Calculated properties

Formula, System, Theory, Remark, Atoms-in-molecules (AIM) charge on Hf in the ground state [e], Bader charge of Hf with the core hole (hole charge included) [e], Initial-state ΔBE(Hf 4f7/2) range across like atoms (max − min) [eV]
clean m-HfO2(001), "surface Hf atom (bonded to 5 O and H; 0.8 Å below the adsorbate-free surface's top heavy atom; one of 2 alike) beside reacted trisilylamine (split into H8NSi3 (on Hf and O) and H (on Hf)), surface concentration Γ = 0.95 nm⁻²", r2SCAN on r2SCAN+rVV10 geometries, "the surface is metastable, as it has a lower form; other products may be lower", 2.55, 2.63, 0.10